Simulation summary

single Co adatom on free-standing pristine monolayer 1H-WSe2 under 6% biaxial tensile strain, at its final position after adsorption by r2SCAN+rVV10 -> net Bader charge of Co 0.56 e, nearest-neighbour Co–Se distance 2.36 Å, nearest-neighbour Co–W distance 2.60 Å
CH3NH2 surface species on an WSi2(112) slab (tetragonal, Si-terminated) by r2SCAN+rVV10//rev-vdW-DF2 (remark: the same calculation in rev-vdW-DF2 missed its lab check on binding energies) -> harmonic ΔG_ads at 200 °C, 10 Pa -0.18 eV, harmonic ΔG_ads at 300 °C, 10 Pa 0.06 eV, harmonic ΔG_ads at 400 °C, 10 Pa 0.31 eV